InGaZnO4 (amorphous), 10 O atoms (those within 4 Å of the defect) at an O vacancy (charge +2; the missing O was bonded to 1 In, 1 Ga and 2 Zn; nearest metals Zn at 1.9 Å, Ga at 2.4 Å, Zn at 2.5 Å, In at 2.6 Å and Ga at 3.4 Å) by r2SCAN meta-GGA (remark: not checked against measurements; a learned potential made the glass; includes a lasting rearrangement of the glass; without the cell's charged background, about 0.2 eV higher per unit of positive charge) => average O 1s XPS binding-energy shift (initial-state approximation, referenced to the same atoms without the defect) 0.09 eV